darapskite (Na3(NO3)(SO4)·H2O); DFT-HSE06; theoretical energy band gap: 5.18 eV
Sr2Pd3BiSb4 in No. 115; r2SCAN+rVV10; closest Pd–Sb contact distance: 2.63 Å; closest Bi–Sb contact distance: 3.01 Å; closest Sr–Sb contact distance: 3.51 Å
NpCl2F in No. 8; DFT-HSE06; theoretical energy band gap: 3.55 eV
Nb4C2SbS in No. 187; DFT-r2SCAN; closest Nb–C contact distance: 2.20 Å; closest Nb–S contact distance: 2.61 Å; closest Nb–Sb contact distance: 2.92 Å
Tl2Cu2USe4 in No. 12; DFT-HSE06; theoretical lowest direct bandgap: 1.76 eV
SrPd5H8 in No. 1; DFT-r2SCAN; closest Pd–H contact distance: 1.72 Å; closest Sr–H contact distance: 2.51 Å
C8H7N3 in P21/c; r2SCAN+SOC; magnitude of the valence-band spin splitting: 0.00 meV; spin-splitting parameter α of the valence band: 0.00 eV Å; conduction-band spin splitting: 0.00 meV; spin-splitting coefficient α for conduction electrons: 0.00 eV Å
Y(SeO3)F in No. 11; DFT-r2SCAN (remark: elastically unstable); stiffness matrix element C46: -13.3 GPa